formula; space group; case; method; remark; result
(010) orthorhombic Ca₂AlSi surface; Amm2, #38; d_slab = 19.9 Å; DFT-HSE06; doubtful: it includes the strain energy of another functional's geometry; E_surf 0.93 J/m^2
monoclinic La₃Ir₃Ga₂; P2₁/m, #11; neutral La vacancy defect (8-fold site), pure-element reservoirs, 32-atom supercell; DFT-HSE06; doubtful: it includes the strain energy of another functional's geometry; formation energy E_f 3.58 eV
potassium hexafluoroplatinate(V); -; thin (112̄0)-oriented layer, ~7 Å thick, outermost F replaced by N; AM05; -; computed E_gap 0.00 eV
TbIr₂Ge₂; -; thin (100)-oriented layer, thickness: approx. 8 Å; DFT-PBEsol; -; work function φ 4.28 eV
MgCd2HgTe4; Pm; Ag substituting for Mg, 1 in 4; r²SCAN+D3(BJ); -; "computed widest band gap in the vicinity of the Fermi level 0.836 eV; computed E_gap (HOMO-LUMO) 0.000 eV"
KAgInCl6; C2; (100) surface, 6.9 Å film; DFT-HSE06; -; density of electronic states g(E) within roughly 0.2 eV on either side of the Fermi level 0.590 states/eV per atom
(010) monoclinic CuCdGaS₃ surface; Cm, #8; d_slab = 5.7 Å; DFT-HSE06; -; electron affinity 3.59 eV
(110) tetragonal Pd₂Ag₂Al surface; I4/mmm, #139; d_slab = 8.2 Å; DFT-r2SCAN; -; "⟨dNN⟩ 2.649 angstrom; separation of the film's two opposite outermost atomic planes 6.318 angstrom; minimum atomic pair distance r_min 2.485 angstrom"